Simulation summary

wurtzite aluminum nitride, oxygen substitutional on nitrogen by HSE06 => EC − ED (HSE06) 0.47 eV, HSE06 defect acceptor level above the VBM 5.13 eV, distance of the deepest charge transition level from the closer band edge, calculated with HSE06 0.47 eV